GeSiO4 [Cc, #9], -1.6% biaxial strain in the (001) plane | revPBE | mean electron mass 0.72 m_e
Zn2SeTe [P3m1, #156], -2.4% uniaxial strain along [0001] | GLLB-SC | mean electron mass 0.13 m_e
BC2P [Pmm2] | revPBE | mean electron mass 0.48 m_e
In3GaTe4 [I422, #97], +3% biaxial strain in the (001) plane | GGA-PBE (remark: doubtful: the gap is so narrow that the bands may be inverted) | mean electron mass 0.29 m_e
ZnHgBr4, sheet | LDA | mean electron mass 0.41 m_e
cubic perovskite lead metastannate, +1% uniaxial strain along [001] | GGA-PBEsol | mean electron mass 0.24 m_e
BaSrHf2O6 [P4/mmm, #123], on the lattice of BaSrTi2O6 | GGA-PBEsol | mean electron mass 0.41 m_e
Cs2HgSe2 [Pbam] | GGA-PBE | mean electron mass 0.41 m_e
InGa2AlO6 [R3, #146], -3% uniaxial strain along [0001] | r²SCAN | mean electron mass 0.28 m_e
lithium orthoarsenate [Pmn2_1, #31], +1.2% uniaxial strain along [001] | LDA | mean electron mass 0.60 m_e
NaLiGa2Se4 [C222_1, #20], +0.5% uniaxial strain along [010] | GGA-PBE | mean electron mass 0.26 m_e
zinc-blende cadmium(II) telluride | LDA | mean electron mass 0.04 m_e; vs experiment: electron mass 0.096 m_e (cubic)
Hf2ZrGeO8 [P2/m] | GGA-PBEsol | mean electron mass 0.55 m_e
Sc3InN4 [R-3m, #166] | GGA-PBE | mean electron mass 0.43 m_e
Al2AgCuCl8 [P-4, #81] | GGA-PBE | mean electron mass 0.48 m_e
wurtzite aluminium nitride [P6_3mc, #186], -0.8% biaxial strain in the (10-10) plane | WC | mean electron mass 0.30 m_e